Within r2SCAN, Li2MgGeS4 [Pc] is found to have a formation energy per atom of -1.2 eV atom⁻¹.
Within r2SCAN, zirconium pyrophosphate (ZrP2O7) [Pnnm, #58] is found to have a formation energy per atom of -2.8 eV atom⁻¹.